1. hexagonal La2O3 (space group P-3m1), substitutional Cu on the La site, total spin moment of 1 μB in the -1 charge state and 0 μB in the -2 charge state: HSE (remark: it has rearranged away from the named sites; such values missed their lab check) relaxation energy (charge -1, from the geometry of charge -2) 1.61 eV, relaxation energy (charge -2, from the geometry of charge -1) 2.11 eV